Compound, Case, Functional, Remark, Result
BCl₃ on the bare surface of amorphous HfO₂, molecularly adsorbed at 0.84 per nm², HSE06-D3//r2SCAN+rVV10, "not checked against measurements; one small patch, and a learned potential made the glass; at best metastable, as a reacted form is lower in r2SCAN+rVV10", ΔE_ads (negative means binding) -2.40 eV
α-cristobalite SiO₂(101) surface with 4.9 single silanols/nm², "etch step (*O)3Si(CF3) + HCl(g) → (*O)3SiCl + CHF3(g) (HCl replacing CF3), computational cell spanning 1.63 nm² in the surface plane", HSE06-D3(BJ)//r2SCAN+rVV10, not checked against measurements, pre-reaction adsorption energy (negative = favorable) -0.40 eV